W$_2$TiCr$_3$ (space group #38) was studied in MACE-MPA-0 (machine-learned potential) (remark: without LO-TO splitting), where its ω$_{max}$(Γ) equals 272 cm-1. Within LDA, InAg$_2$Sb (space group #47) (remark: doubtful: it relaxed to a cell whose proportions differ from the given one's by over 8%; without LO-TO splitting) is found to have an ω$_{max}$(Γ) of 153 cm-1. Within PET-OMAD-S (machine-learned potential), CdCN2 (space group R-3m) (+1.2% shear strain between [11-20] and [1-100]) (remark: without LO-TO splitting) is found to have an ω$_{max}$(Γ) of 2032 cm-1. Ru$_4$C$_2$SSe (space group #187) was studied in HSE06 (remark: without LO-TO splitting), where its ω$_{max}$(Γ) equals 434 cm-1.